First-principles data

Within r²SCAN, Pd7RhSe8 (P-4, no. 81) is found to have a bulk modulus of 104 GPa.
ReSi18N30H11 (P1, no. 1) was studied in r²SCAN, where its bulk modulus equals 115 GPa.
Within r²SCAN, SrY2Te4 (C2/m, no. 12) is found to have a bulk modulus of 28 GPa.
Pa2CuC2 (I4/mmm, no. 139) was studied in r²SCAN, where its bulk modulus equals 158 GPa.